Computed values

| Compound | Space group | System | Functional | Remark | Computed electronic band gap [eV] |
|---|---|---|---|---|---|
| Mg-Pt-Rh-Cu compound Mg2PtRhCu4 | I4/mmm | - | MS2 | - | 0.00 |
| AuGeAs2 | C2/m | at p = 20 GPa | HSE | - | 0.00 |
| Al3InPAs3 | Pmm2 | at p = 8 GPa | HSE12s | - | 1.73 |
| Sc3S2 (scandium sulfide) | R-3m | +2.25% [11-20]/[0001] shear strain | GGA-PBEsol | - | 0.00 |
| Ta2SbAsO10 | P-4 | - | DFT-LDA | - | 2.49 |
| HgNO2 | P21/c | - | DD-RSH-CAM+SOC | - | 4.57 |
| Rb2KCl3 (rubidium potassium chloride) | P-3m1 | same cell size and shape as Rb2KBr3 | HSE | - | 5.81 |
| Cu2AuSbS4 | I-42m | [001] axis strained uniaxially by -1% | HSEsol | doubtful | 0.47 |